Calculated properties

[DFT (r2SCAN)] triclinic Al2Fe3Si3 in P-1, aluminum-site gold (15-fold site), site fraction 1/8: computed gap between the highest occupied and lowest unoccupied levels = 0.000 eV